Simulation summary

At the r2SCAN+rVV10 level, NiPS3 (space group C2/m) (at 600 K) shows a phonon thermal conductivity along the a axis of 6.4 W/m·K, a LTC along the b-axis of 5.8 W/m·K and a lattice thermal conductivity along [001] of 1.6 W/m·K.
At the r²SCAN level, 2H-AgGaO2 (space group P63/mmc) (at 300 K) shows a frequency at 50% cumulative lattice thermal conductivity for 100 nm grains of 116 cm-1 and a frequency at 90% cumulative lattice thermal conductivity for 100 nm grains of 261 cm-1.
According to r2SCAN + SOC, holes in AlPO4 (space group P21) has a Seebeck coefficient α for a doping density of 1e+18/cm³ at 600 K of 784 μV/K, a Seebeck coefficient α for a doping density of 1e+19/cm³ at 600 K of 586 μV/K, a Seebeck coefficient α for a doping density of 1e+20/cm³ at 600 K of 388 μV/K and a Seebeck coefficient α for a doping density of 1e+21/cm³ at 600 K of 195 μV/K.
At the HSE level, Er2Cu2O5 (space group Pna21) shows a high-frequency dielectric constant of 4.00, a refractive index n of 2.00, a birefringence magnitude of 0.108, a below-gap reflectance of 0.111 and an electronic contribution to the polarizability of 13.6 Å³ per formula unit.